{"compound": "stannite-type CuZn₂GaSe₄", "method": "r2SCAN", "lattice thermal conductivity along a at 300 K by the Boltzmann equation in r2SCAN [W/(m K)]": 9.21, "lattice thermal conductivity along b at 300 K by the Boltzmann equation in r2SCAN [W/(m K)]": 9.21, "lattice thermal conductivity along c at 300 K by the Boltzmann equation in r2SCAN [W/(m K)]": 10.00, "free path beyond which half of the heat is carried at 300 K by the Boltzmann equation in r2SCAN [nm]": 147.3, "mean lattice thermal conductivity with one isotope of each element at 300 K by the Boltzmann equation in r2SCAN [W/(m K)]": 9.64, "share of the heat-carrying phonons' scattering that is by four-phonon collisions at 300 K by the Boltzmann equation in r2SCAN [%]": 13.4}
{"compound": "tetragonal Cu₃Hg₂Ga₃Ge₄Te₁₆", "space_group": "#81", "method": "r2SCAN", "lattice thermal conductivity along a at 300 K by the Boltzmann equation in r2SCAN [W/(m K)]": 1.43, "lattice thermal conductivity along b at 300 K by the Boltzmann equation in r2SCAN [W/(m K)]": 1.43, "lattice thermal conductivity along c at 300 K by the Boltzmann equation in r2SCAN [W/(m K)]": 1.02, "free path beyond which half of the heat is carried at 300 K by the Boltzmann equation in r2SCAN [nm]": 68.2, "mean lattice thermal conductivity with one isotope of each element at 300 K by the Boltzmann equation in r2SCAN [W/(m K)]": 1.31, "share of the heat-carrying phonons' scattering that is by four-phonon collisions at 300 K by the Boltzmann equation in r2SCAN [%]": 14.8}